Computed values

compound & symmetry & method & remark & magnetization M [μB per atom] \\
\hline
NOF (nitrosyl fluoride) & P2₁2₁2₁ & optB86b-vdW & - & 0.00 \\
Ca₂ScNi₇P₃ & I4̄m2 & r2SCAN meta-GGA & - & 0.00 \\
BaZn₂(AsO₄)₂ & P2₁/c & HSE06 hybrid DFT & - & 0.00 \\
ZnSb₂F₈ & C2/m & r2SCAN+rVV10 & - & 0.00 \\
LaCoGe₂ & Cmcm & r2SCAN meta-GGA & - & 0.00 \\
Co₃InSn₂ & P6/mmm & r2SCAN+rVV10 & - & 0.00 \\
Ba₂TeF₂ & I4/mmm & rev-vdW-DF2 & - & 0.00 \\
YRe₂SiC & C2/m & r2SCAN meta-GGA & - & 0.00 \\
In₃Te₂Se₂ & R3̄m & r2SCAN+rVV10 & - & 0.00 \\
K2AgRhCl6 & P-3m1 & r2SCAN+rVV10 & - & 0.00 \\
KPrTe₂ & R3̄m & r2SCAN+rVV10 & 4f moments left out & 0.00 \\
Sc₄Ir₂Pd & I4/mmm & r2SCAN meta-GGA & - & 0.00 \\